Calculated properties

1. unimolecular decomposition BiBr2⁻ → Br + BiBr⁻ in vacuum: ωB97M-V//ωB97X-D3(BJ) (remark: not checked against measurements) fragmentation energy at 0 K 2.89 eV
2. unimolecular decomposition of the isolated Ru(CO)(PH3) cation to Ru(PH3) + CO⁺: ωB97M-V//ωB97X-D3(BJ) (remark: not checked against measurements; a species has a lower, rearranged form) fragmentation energy at 0 K 9.58 eV
3. gas-phase dissociation GaMe(SiMe3)⁺ → Ga(SiMe3) + CH3⁺: ωB97M-V//ωB97X-D3(BJ) (remark: not checked against measurements) fragmentation energy at 0 K 6.12 eV
4. Br⁻ formation from gas-phase SiBrI2⁻ by neutral loss of SiI2: ωB97M-V//ωB97X-D3(BJ) (remark: not checked against measurements) fragmentation energy at 0 K 2.20 eV
5. the gas-phase dissociation IrCl(PF3)2⁺ → Ir(PF3)2⁺ + Cl: ωB97M-V//ωB97X-D3(BJ) (remark: not checked against measurements) fragmentation energy at 0 K 3.05 eV
6. gas-phase dissociation AlMe2(OSiH3)⁻ → AlMe(OSiH3) + CH3⁻: ωB97M-V//ωB97X-D3(BJ) (remark: not checked against measurements) fragmentation energy at 0 K 3.57 eV
7. gas-phase dissociation Ru(dmbd)(CO)3⁺ → Ru(CO)3⁺ + dmbd, dmbd: 2,3-dimethylbutadiene: ωB97M-V//ωB97X-D3(BJ) (remark: not checked against measurements) fragmentation energy at 0 K 2.71 eV
8. gas-phase dissociation InBr3(py)⁺ → InBr3⁺ + pyridine, py: pyridine: ωB97M-V//ωB97X-D3(BJ) (remark: not checked against measurements) fragmentation energy at 0 K 2.48 eV
9. gas-phase dissociation MgH(OEt)⁺ → Mg(OEt) + H⁺: ωB97M-V//ωB97X-D3(BJ) (remark: not checked against measurements) fragmentation energy at 0 K 7.63 eV
10. gas-phase dissociation MoMeCl4⁺ (rearranged) → MoMeCl3⁺ + Cl: ωB97M-V//ωB97X-D3(BJ) (remark: not checked against measurements) fragmentation energy at 0 K 2.57 eV
11. the gas-phase dissociation Al(nPr)Cl⁻ → AlCl⁻ + nPr: ωB97M-V//ωB97X-D3(BJ) (remark: not checked against measurements) fragmentation energy at 0 K 2.72 eV
12. F loss from TaF2⁺ to give TaF⁺ in the gas phase: ωB97M-V//ωB97X-D3(BJ) (remark: not checked against measurements) fragmentation energy at 0 K 6.13 eV
13. gas-phase dissociation CH2CHO⁺ (rearranged) → CH2=C=O + H⁺, parent molecule: vinoxy radical: ωB97M-V//ωB97X-D3(BJ) (remark: not checked against measurements) fragmentation energy at 0 K 5.90 eV
14. SO2⁺ formation via neutral loss of OH from SO2(OH)⁺ in the gas phase: ωB97M-V//ωB97X-D3(BJ) (remark: not checked against measurements) fragmentation energy at 0 K 3.95 eV
15. unimolecular decomposition WO2F⁻ → F + WO2⁻ in vacuum: ωB97M-V//ωB97X-D3(BJ) (remark: not checked against measurements) fragmentation energy at 0 K 6.67 eV
16. gas-phase dissociation Al(MeCp)Me2⁺ → Al(MeCp)Me + CH3⁺: ωB97M-V//ωB97X-D3(BJ) (remark: not checked against measurements) fragmentation energy at 0 K 5.50 eV
17. O⁻ formation from gas-phase RhO(OH)2⁻ by neutral loss of Rh(OH)2: ωB97M-V//ωB97X-D3(BJ) (remark: not checked against measurements; unsure, as CCSD(T) disagrees; a ground state's spin is unsure) fragmentation energy at 0 K 4.23 eV
18. the gas-phase dissociation 4-MeC6H4NH2⁺ → C7H8N (SMILES Cc1ccc([NH])cc1) + H⁺, parent molecule: 4-methylaniline: ωB97M-V//ωB97X-D3(BJ) (remark: not checked against measurements) fragmentation energy at 0 K 9.99 eV
19. loss of H⁺ from gas-phase SiHClBr⁺ leaving neutral SiClBr: ωB97M-V//ωB97X-D3(BJ) (remark: not checked against measurements) fragmentation energy at 0 K 7.70 eV
20. the gas-phase dissociation TaEtCl2⁺ (rearranged) → TaCl2 + C2H5⁺: ωB97M-V//ωB97X-D3(BJ) (remark: not checked against measurements; a ground state's spin is unsure) fragmentation energy at 0 K 4.25 eV
21. gas-phase dissociation GaMe(OMe)2⁻ → Ga(OMe)2⁻ + CH3: ωB97M-V//ωB97X-D3(BJ) (remark: not checked against measurements) fragmentation energy at 0 K 1.28 eV
22. C2F5I⁻(g) → CF2I⁻(g) + CF3(g), parent molecule: pentafluoroiodoethane: ωB97M-V//ωB97X-D3(BJ) (remark: not checked against measurements) fragmentation energy at 0 K 2.76 eV
23. the gas-phase dissociation Si2H3⁻ → SiHSiH + H⁻, parent molecule: disilenyl radical: ωB97M-V//ωB97X-D3(BJ) (remark: not checked against measurements) fragmentation energy at 0 K 3.35 eV
24. reaction AsH⁻(g) → As(g) + H⁻(g): ωB97M-V//ωB97X-D3(BJ) (remark: not checked against measurements) fragmentation energy at 0 K 3.06 eV
25. gas-phase dissociation Nb(NMe2)5⁻ → Nb(NMe2)4⁻ + NMe2: ωB97M-V//ωB97X-D3(BJ) (remark: not checked against measurements; a ground state's spin is unsure) fragmentation energy at 0 K 2.87 eV
26. I⁻ formation from gas-phase GaBrI⁻ by neutral loss of GaBr: ωB97M-V//ωB97X-D3(BJ) (remark: not checked against measurements) fragmentation energy at 0 K 1.08 eV
27. the gas-phase dissociation Si(CF3)⁻ → Si + CF3⁻: ωB97M-V//ωB97X-D3(BJ) (remark: not checked against measurements) fragmentation energy at 0 K 2.86 eV
28. loss of F⁺ from gas-phase CF2Br2⁺ leaving neutral CFBr2: ωB97M-V//ωB97X-D3(BJ) (remark: not checked against measurements) fragmentation energy at 0 K 11.74 eV
29. gas-phase dissociation Cu(OEt)⁺ → Cu⁺ + OEt: ωB97M-V//ωB97X-D3(BJ) (remark: not checked against measurements; a structure keeps a stray imaginary mode) fragmentation energy at 0 K 2.05 eV
30. the gas-phase dissociation NiCl2(OH2)⁺ → NiCl(OH2) + Cl⁺: ωB97M-V//ωB97X-D3(BJ) (remark: not checked against measurements; the double hybrid and the other functionals disagree; spin-contaminated) fragmentation energy at 0 K 6.21 eV
31. gas-phase dissociation C2HF3⁻ → CF2=CH + F⁻, parent molecule: trifluoroethylene: ωB97M-V//ωB97X-D3(BJ) (remark: not checked against measurements; the ion is at best metastable) fragmentation energy at 0 K 1.25 eV
32. gas-phase dissociation CF3OO⁺ (in loosely held pieces) → CF3 + O2⁺, parent molecule: trifluoromethylperoxyl radical: ωB97M-V//ωB97X-D3(BJ) (remark: not checked against measurements) fragmentation energy at 0 K 3.55 eV